First-principles data

intermetallic Zr2TiPd [No. 123] | DFT-r2SCAN | imaginary part of the interband dielectric function at 3 eV: 12 | imaginary part of the interband dielectric function at 5 eV: 9.0
intermetallic Sr2PdIn7 [No. 115] | DFT-r2SCAN | imaginary part of the interband dielectric function at 3 eV: 12 | imaginary part of the interband dielectric function at 5 eV: 4.4
Mg2Ag2Zn [C2/m] | DFT-r2SCAN | imaginary part of the interband dielectric function at 3 eV: 7.6 | imaginary part of the interband dielectric function at 5 eV: 1.9
scandium nickel silicide Sc3Ni4Si4 [No. 71] | DFT-r2SCAN | imaginary part of the interband dielectric function at 3 eV: 15 | imaginary part of the interband dielectric function at 5 eV: 9.9
niobium silicide Nb2Si [No. 189] | DFT-r2SCAN | imaginary part of the interband dielectric function at 3 eV: 17 | imaginary part of the interband dielectric function at 5 eV: 12
intermetallic SrNi3Sn2 [No. 194] | DFT-r2SCAN | imaginary part of the interband dielectric function at 3 eV: 7.5 | imaginary part of the interband dielectric function at 5 eV: 7.4
ZnAu2SiTe4 [No. 121] | r2SCAN+rVV10 | imaginary part of the interband dielectric function at 0.5 eV: 3.4 | imaginary part of the interband dielectric function at 0.75 eV: 4.3 | imaginary part of the interband dielectric function at 1 eV: 6.9 | imaginary part of the interband dielectric function at 1.25 eV: 6.9 | imaginary part of the interband dielectric function at 1.5 eV: 6.9 | imaginary part of the interband dielectric function at 2 eV: 6.1
intermetallic Ca2Zn7Al [No. 115] | DFT-r2SCAN | imaginary part of the interband dielectric function at 3 eV: 9.5 | imaginary part of the interband dielectric function at 5 eV: 4.6
intermetallic Sr2Au4Sn3Bi [No. 115] | DFT-r2SCAN | imaginary part of the interband dielectric function at 0.5 eV: 83 | imaginary part of the interband dielectric function at 0.75 eV: 54 | imaginary part of the interband dielectric function at 1 eV: 26 | imaginary part of the interband dielectric function at 1.25 eV: 20 | imaginary part of the interband dielectric function at 1.5 eV: 17 | imaginary part of the interband dielectric function at 2 eV: 14
SrNiSn3 [Cmmm] | DFT-r2SCAN | imaginary part of the interband dielectric function at 0.5 eV: 40 | imaginary part of the interband dielectric function at 0.75 eV: 25 | imaginary part of the interband dielectric function at 1 eV: 21 | imaginary part of the interband dielectric function at 1.25 eV: 18 | imaginary part of the interband dielectric function at 1.5 eV: 16 | imaginary part of the interband dielectric function at 2 eV: 19
calcium palladium silicide Ca5Pd6Si6 [No. 229] | DFT-r2SCAN | imaginary part of the interband dielectric function at 0.5 eV: 19 | imaginary part of the interband dielectric function at 0.75 eV: 31 | imaginary part of the interband dielectric function at 1 eV: 13 | imaginary part of the interband dielectric function at 1.25 eV: 9.9 | imaginary part of the interband dielectric function at 1.5 eV: 12 | imaginary part of the interband dielectric function at 2 eV: 9.1
BaNi6As2 [P4/mmm] | DFT-r2SCAN | imaginary part of the interband dielectric function at 0.5 eV: 60 | imaginary part of the interband dielectric function at 0.75 eV: 54 | imaginary part of the interband dielectric function at 1 eV: 39 | imaginary part of the interband dielectric function at 1.25 eV: 25 | imaginary part of the interband dielectric function at 1.5 eV: 21 | imaginary part of the interband dielectric function at 2 eV: 15
intermetallic Ti5MnFe4 [No. 123] | DFT-r2SCAN | imaginary part of the interband dielectric function at 3 eV: 32 | imaginary part of the interband dielectric function at 5 eV: 11
intermetallic Nb3Rh4Pd [No. 51] | DFT-r2SCAN | imaginary part of the interband dielectric function at 0.5 eV: 124 | imaginary part of the interband dielectric function at 0.75 eV: 86 | imaginary part of the interband dielectric function at 1 eV: 64 | imaginary part of the interband dielectric function at 1.25 eV: 49 | imaginary part of the interband dielectric function at 1.5 eV: 37 | imaginary part of the interband dielectric function at 2 eV: 32
intermetallic Ni2Zn5 [No. 127] | DFT-r2SCAN | imaginary part of the interband dielectric function at 3 eV: 24 | imaginary part of the interband dielectric function at 5 eV: 5.6
strontium rhodium iridium germanide Sr2RhIr3Ge4 [No. 115] | DFT-r2SCAN | imaginary part of the interband dielectric function at 3 eV: 8.1 | imaginary part of the interband dielectric function at 5 eV: 5.3
intermetallic Y2Pd3Ga4Al [No. 115] | DFT-r2SCAN | imaginary part of the interband dielectric function at 0.5 eV: 63 | imaginary part of the interband dielectric function at 0.75 eV: 52 | imaginary part of the interband dielectric function at 1 eV: 33 | imaginary part of the interband dielectric function at 1.25 eV: 22 | imaginary part of the interband dielectric function at 1.5 eV: 16 | imaginary part of the interband dielectric function at 2 eV: 12
Yb3SbBr3 [No. 221] | r2SCAN+rVV10 | imaginary part of the interband dielectric function at 0.5 eV: 13 | imaginary part of the interband dielectric function at 0.75 eV: 6.7 | imaginary part of the interband dielectric function at 1 eV: 4.2 | imaginary part of the interband dielectric function at 1.25 eV: 3.0 | imaginary part of the interband dielectric function at 1.5 eV: 2.2 | imaginary part of the interband dielectric function at 2 eV: 2.2
intermetallic Pt5GaBi [No. 123] | DFT-r2SCAN | imaginary part of the interband dielectric function at 3 eV: 14 | imaginary part of the interband dielectric function at 5 eV: 6.5
intermetallic TiWCr4 [No. 216] | DFT-r2SCAN | imaginary part of the interband dielectric function at 0.5 eV: 57 | imaginary part of the interband dielectric function at 0.75 eV: 33 | imaginary part of the interband dielectric function at 1 eV: 25 | imaginary part of the interband dielectric function at 1.25 eV: 32 | imaginary part of the interband dielectric function at 1.5 eV: 35 | imaginary part of the interband dielectric function at 2 eV: 54
intermetallic CaIn2Sn6 [No. 12] | DFT-r2SCAN | imaginary part of the interband dielectric function at 0.5 eV: 156 | imaginary part of the interband dielectric function at 0.75 eV: 111 | imaginary part of the interband dielectric function at 1 eV: 82 | imaginary part of the interband dielectric function at 1.25 eV: 59 | imaginary part of the interband dielectric function at 1.5 eV: 43 | imaginary part of the interband dielectric function at 2 eV: 26
vanadium iron boride V2FeB2 [No. 71] | DFT-r2SCAN | imaginary part of the interband dielectric function at 0.5 eV: 65 | imaginary part of the interband dielectric function at 0.75 eV: 50 | imaginary part of the interband dielectric function at 1 eV: 44 | imaginary part of the interband dielectric function at 1.25 eV: 33 | imaginary part of the interband dielectric function at 1.5 eV: 30 | imaginary part of the interband dielectric function at 2 eV: 22
SrMgAu2Al2 [P-3m1] | DFT-r2SCAN | imaginary part of the interband dielectric function at 3 eV: 13 | imaginary part of the interband dielectric function at 5 eV: 3.9
Y2Ni3Ru [R-3m] | DFT-r2SCAN | imaginary part of the interband dielectric function at 3 eV: 15 | imaginary part of the interband dielectric function at 5 eV: 7.1
Y2Rh3PtGe4 [P-4m2] | DFT-r2SCAN | imaginary part of the interband dielectric function at 0.5 eV: 76 | imaginary part of the interband dielectric function at 0.75 eV: 55 | imaginary part of the interband dielectric function at 1 eV: 42 | imaginary part of the interband dielectric function at 1.25 eV: 28 | imaginary part of the interband dielectric function at 1.5 eV: 20 | imaginary part of the interband dielectric function at 2 eV: 13
intermetallic Sr2Pt2Al [No. 71] | DFT-r2SCAN | imaginary part of the interband dielectric function at 3 eV: 7.2 | imaginary part of the interband dielectric function at 5 eV: 4.6
intermetallic YIn [No. 62] | DFT-r2SCAN | imaginary part of the interband dielectric function at 0.5 eV: 47 | imaginary part of the interband dielectric function at 0.75 eV: 31 | imaginary part of the interband dielectric function at 1 eV: 32 | imaginary part of the interband dielectric function at 1.25 eV: 29 | imaginary part of the interband dielectric function at 1.5 eV: 27 | imaginary part of the interband dielectric function at 2 eV: 20
intermetallic LaAgZn [No. 44] | DFT-r2SCAN | imaginary part of the interband dielectric function at 0.5 eV: 127 | imaginary part of the interband dielectric function at 0.75 eV: 66 | imaginary part of the interband dielectric function at 1 eV: 38 | imaginary part of the interband dielectric function at 1.25 eV: 28 | imaginary part of the interband dielectric function at 1.5 eV: 25 | imaginary part of the interband dielectric function at 2 eV: 14
HfFeIr [Imma] | DFT-r2SCAN | imaginary part of the interband dielectric function at 3 eV: 19 | imaginary part of the interband dielectric function at 5 eV: 10
palladium gold antimonide Pd3Au2Sb2 [No. 12] | DFT-r2SCAN | imaginary part of the interband dielectric function at 3 eV: 14 | imaginary part of the interband dielectric function at 5 eV: 8.3
intermetallic La3Pd2ZnIn3 [No. 189] | DFT-r2SCAN | imaginary part of the interband dielectric function at 0.5 eV: 39 | imaginary part of the interband dielectric function at 0.75 eV: 45 | imaginary part of the interband dielectric function at 1 eV: 42 | imaginary part of the interband dielectric function at 1.25 eV: 38 | imaginary part of the interband dielectric function at 1.5 eV: 31 | imaginary part of the interband dielectric function at 2 eV: 20
L12 ScPd3 [No. 221] | DFT-r2SCAN | imaginary part of the interband dielectric function at 3 eV: 11 | imaginary part of the interband dielectric function at 5 eV: 7.2